{"compound": "ordered GaTe0.25Se0.75", "space_group": "Cm, No. 8", "system": "uniaxially strained by +1.6% along [010]", "method": "PBEsol0", "computed band gap [eV]": 1.96}
{"compound": "copper antimony ditelluride (CuSbTe2)", "space_group": "Cmmm, No. 65", "method": "r²SCAN", "formation energy [eV per atom]": 0.10}